r2SCAN gives Y3Rh2Si3 (space group No. 63) a volume of 19.1 Å³/atom. r2SCAN gives Sr3Fe4O12 (space group R3m) a volume of 12.2 Å³/atom.